Simulation summary

Task: estimate the PBEsol result for cubic perovskite lanthanum titanium trioxide.
Answer: density of states within about 0.2 eV of the Fermi level 0.416 states/eV per atom

Task: estimate the LDA result for ScCd2 [Fd-3m].
Answer: density of states within about 0.2 eV of the Fermi level 1.117 states/eV per atom

Task: estimate the WC result for rock-salt zirconium(III) nitride.
Answer: density of states within about 0.2 eV of the Fermi level 0.324 states/eV per atom

Task: estimate the PBEsol result for Cu₂CoPtAl₄ [Cmmm, orthorhombic].
Answer: density of states within about 0.2 eV of the Fermi level 0.368 states/eV per atom, spin polarisation near the Fermi level -18.51 % and largest spin moment on one atom 0.513 μB

Q: What does PBE give for Sr₂RuO₂S₂ [Imm2, orthorhombic]?
A: The density of states within about 0.2 eV of the Fermi level is 0.452 states/eV per atom.

Task: estimate the PBE result for TiTa2Nb2N5 [C2/m] (-0.5% biaxial strain in the (001) plane).
Answer: density of states within about 0.2 eV of the Fermi level 0.362 states/eV per atom, energy relative to the unstrained cell 1.085 meV/atom and mean in-plane stress, positive in tension -3.007 GPa

Q: What does r2SCAN give for Ga [I-43d]?
A: The density of states within about 0.2 eV of the Fermi level is 0.380 states/eV per atom and the energy relative to the Cmce structure is 115.1 meV/atom.

Task: estimate the optB88-vdW result for CuPd₂AuSn₂ [P-3m1, trigonal] (at 7.5 GPa).
Answer: density of states within about 0.2 eV of the Fermi level 0.246 states/eV per atom

Task: estimate the r2SCAN result for TaNb₃C₄ [C2/m, monoclinic] (on the lattice of TaNb3N4).
Answer: density of states within about 0.2 eV of the Fermi level 0.330 states/eV per atom

Q: What does WC give for B2 TaRu?
A: The density of states within about 0.2 eV of the Fermi level is 1.513 states/eV per atom and the mean Fermi velocity is 3.445 10⁵ m/s.

Q: What does PBEsol give for L12 Ni₃Pt [Pm-3m, cubic]?
A: The density of states within about 0.2 eV of the Fermi level is 1.628 states/eV per atom, the spin polarisation near the Fermi level is -64.36 % and the largest spin moment on one atom is 0.679 μB.

Task: estimate the vdW-DF-cx result for HgLi₃ [I4/mmm, tetragonal] (remark: doubtful).
Answer: density of states within about 0.2 eV of the Fermi level 0.408 states/eV per atom